Computed values

TiSi2 (space group Cmcm), niobium diffusion by exchange with a vacancy, substituting for Ti, with an Ti vacancy partner, cell setting a < c < b by r2SCAN meta-GGA (remark: not checked against measurements; an upper bound; activation energies built on it missed their lab check) -> migration energy along [100] 5.53 eV, upper limit of the migration energy within the (010) plane 5.90 eV, upper-bound activation energy for migration in three dimensions 7.33 eV, highest saddle-point energy for solute jumps, relative to the most stable solute–vacancy pair 4.72 eV
diffusion of the pair of substitutional Mg and a vacancy on Al sites along the Σ5 (310)[001] symmetric tilt grain boundary in CsCl-type IrAl by r2SCAN meta-GGA (remark: not checked against measurements) -> migration barrier along [001] 1.68 eV, migration barrier along [1-30] 4.79 eV, minimum migration barrier over directions, relative to the bulk value -1.20 eV, migration barrier in the easiest direction minus the bulk's, plus the segregation energy -1.09 eV
diffusion of the pair of substitutional Mn and a vacancy on Rh sites in bulk CsCl-type RhAl by r2SCAN meta-GGA (remark: not checked against measurements) -> migration activation energy 3.69 eV
NiSi2 (space group Fm-3m), Rh migration by the vacancy mechanism, on Si's site, paired with a vacancy of Si by RPBE on r2SCAN geometries (remark: not checked against measurements; a lower, disordered structure isn't counted; an upper bound; activation energies built on it missed their lab check) -> barrier to long-range 3D migration 1.26 eV, highest saddle-point energy for solute jumps, relative to the most stable solute–vacancy pair 0.28 eV
alpha-CaF2, Ta_i diffusion, path: the lowest for long-range travel, charge +2 by GGA-PBEsol (remark: not checked against measurements) -> migration barrier Em 2.93 eV, migration volume (positive if pressure raises the barrier) 13.1 Å3
RhSi (space group Pnma), Ti_i diffusion, b is the shortest and c the longest lattice vector by PBEsol on r2SCAN geometries (remark: not checked against measurements) -> migration energy along [010] 0.39 eV, in-plane migration barrier, (100) plane 0.86 eV, barrier to long-range 3D migration 1.18 eV, dissolution energy of Ti at the rate-limiting saddle point (reference: bulk titanium) 3.25 eV
IrSi (space group Pnma), bismuth diffusion by exchange with a vacancy, substitutional on the Si site, paired with a Si vacancy, b < a < c setting by r2SCAN meta-GGA (remark: not checked against measurements; an upper bound; activation energies built on it missed their lab check) -> migration energy along [010] 1.58 eV, upper-bound activation energy for migration in three dimensions 3.46 eV, highest saddle-point energy for solute jumps, relative to the most stable solute–vacancy pair 1.15 eV
ZrC (space group Fm-3m), osmium diffusion by exchange with a vacancy, substitutional on the C site, paired with V_C by optB86b-vdW on r2SCAN geometries (remark: not checked against measurements; activation energies built on it missed their lab check) -> barrier to long-range 3D migration 2.25 eV, highest saddle-point energy for solute jumps, relative to the most stable solute–vacancy pair 2.24 eV
TiC (space group Fm-3m), Cd migration by the interstitial mechanism by optB86b-vdW on r2SCAN geometries (remark: not checked against measurements) -> barrier to long-range 3D migration 4.45 eV, dissolution energy of Cd at the rate-limiting saddle point (reference: bulk cadmium) 12.72 eV, energy of the true interstitial relative to the lowest-energy configuration, in which it occupies a host site 3.68 eV, migration barrier for purely interstitial diffusion, without occupying a host lattice site 0.97 eV
diffusion of the interstitial O in bulk CoSi2 by r2SCAN meta-GGA (remark: this method missed its lab check) -> migration activation energy 1.15 eV
TaN (space group P-6m2), Cu_i diffusion by HSE06 on r2SCAN geometries (remark: not checked against measurements; a lower path may be missing; a hybrid on so coarse a k-mesh is unreliable in a metal) -> in-plane migration barrier, (001) plane 4.10 eV
W2C (space group P-31m), Li_i diffusion by PBEsol on r2SCAN geometries (remark: not checked against measurements) -> in-plane migration barrier, (001) plane 1.85 eV, barrier to long-range 3D migration 2.09 eV, dissolution energy of Li at the rate-limiting saddle point (reference: bulk lithium) 4.57 eV
single Si vacancy at the Si-terminated C11b-WSi2(001) surface, non-reconstructed surface, lowest-γ termination by GGA-PBEsol (remark: the same calculation in r2SCAN missed its lab check on pure metals' adatoms; this ideal face wouldn't be stable in equilibrium) -> diffusion barrier Em 1.01 eV
diffusion of the pair of substitutional Cl and a vacancy on Ni sites along the Σ9 (221)[1-10] symmetric tilt grain boundary in CsCl-type NiAl by RPBE (remark: not checked against measurements; the defect's lowest form includes an antisite, and might come apart; a path might leave an antisite behind; a lower path may exist) -> migration barrier along [1-10] 2.20 eV, migration barrier along [11-4] 2.51 eV, minimum migration barrier over directions, relative to the bulk value -0.39 eV, migration barrier in the easiest direction minus the bulk's, plus the segregation energy -1.74 eV
Ti2AlN (space group P63/mmc), Rh migration by the interstitial mechanism by RPBE on r2SCAN geometries (remark: not checked against measurements) -> in-plane migration barrier, (001) plane 0.26 eV, upper-bound activation energy for migration in three dimensions 7.82 eV, dissolution energy of Rh at the rate-limiting saddle point (reference: bulk rhodium) 0.98 eV
θ-Al2O3 (space group C2/m), Co_i diffusion, path: the lowest for long-range travel along one line, charge 0 by r2SCAN meta-GGA (remark: not checked against measurements) -> migration barrier Em 0.10 eV
TaSi2 (space group P6_222), iridium diffusion by exchange with a vacancy, substitutional on the Ta site, paired with V_Ta by RPBE on r2SCAN geometries (remark: not checked against measurements; an upper bound; a lower path may be missing; activation energies built on it missed their lab check) -> barrier to long-range 3D migration 5.55 eV, highest saddle-point energy for solute jumps, relative to the most stable solute–vacancy pair 4.00 eV
TiN (space group Fm-3m), V migration by the interstitial mechanism by optB86b-vdW on r2SCAN geometries (remark: not checked against measurements) -> barrier to long-range 3D migration 0.31 eV, dissolution energy of V at the rate-limiting saddle point (reference: bulk vanadium) 8.09 eV
NbSi2 (space group P6_222), Os_i diffusion by RPBE on r2SCAN geometries (remark: not checked against measurements) -> migration energy along [001] 1.75 eV, barrier to long-range 3D migration 1.88 eV, dissolution energy of Os at the rate-limiting saddle point (reference: bulk osmium) 4.71 eV
diffusion of the interstitial N along the coincidence interface of tetragonal MoSi2(110) with Ti(0001), 4:9 coincidence cell, rotation angle 0.1°, Ti strained by 2.8% and 2.5% by r2SCAN meta-GGA (remark: this method missed its lab check; an idealized interface; the defect probably lies lower away from the interface) -> migration barrier along [-111] 1.34 eV, migration barrier in the plane, perpendicular to [-111] 1.34 eV, minimum migration barrier over directions, relative to the bulk value 0.38 eV, migration barrier in the easiest direction minus the bulk's, plus the segregation energy -5.35 eV
diffusion of the pair of substitutional S and a vacancy on Si sites along the coincidence interface of C54 TiSi2(001) with two sheets of graphene, matched at 1:4 surface cells, rotated by 0.1°, graphene strained by -2.8% and -3.4%, with a the shortest axis and c the longest by RPBE+D4 (remark: the same calculation in r2SCAN missed its lab check; an idealized interface; its electronic state is unsure; its dispersion energy is unsure) -> migration barrier along [110] 2.18 eV, migration barrier in the plane, perpendicular to [110] 2.18 eV, minimum migration barrier over directions, relative to the bulk value 1.12 eV, migration barrier in the easiest direction minus the bulk's, plus the segregation energy -1.72 eV
bromellite (BeO), Br_i diffusion, path: the lowest for long-range travel within one plane, charge +1 by GGA-PBEsol (remark: not checked against measurements) -> migration barrier Em 1.78 eV